Calculated properties

MgSc2In (Pmmm)
functional: MS-B86bl
heat of formation: -0.30 eV atom⁻¹

PtPdLa₄Si₆ (C2)
functional: HSE06
heat of formation: -1.04 eV atom⁻¹

Sc₂Te (P6₃mc)
functional: r²SCAN+D3(BJ)-ATM
heat of formation: -0.71 eV atom⁻¹

Mg3Ag2Zn (Cmmm)
functional: r²SCAN
heat of formation: -0.17 eV atom⁻¹

Y₂La₄O₉ (P-3m1)
functional: GGA-PBEsol
heat of formation: -3.49 eV atom⁻¹

iron disilicide (Fmmm)
functional: vdW-DF-cx
remark: doubtful: it includes the strain energy of another functional's geometry
heat of formation: -0.36 eV atom⁻¹
observed: FeSi2 (Cmce): formation enthalpy = -18.6 kcal/mol (298 K)

Zn₂Ca₂AsS₂Cl (Imm2)
functional: r²SCAN
heat of formation: -1.34 eV atom⁻¹

Ti6Si2C (P-62m)
functional: r²SCAN
heat of formation: -0.72 eV atom⁻¹

Ni₇Ag (P4/mmm)
functional: GGA-PBEsol
heat of formation: 0.10 eV atom⁻¹

rock-salt rubidium chloride
functional: BLYP
heat of formation: -2.22 eV atom⁻¹
observed: formation enthalpy = -435.4 kJ/mol (298 K)

CaTl2Te4 (Cccm)
functional: r²SCAN
heat of formation: -0.59 eV atom⁻¹

lanthanum tungsten nitride (P2₁/m)
functional: r²SCAN
heat of formation: -1.19 eV atom⁻¹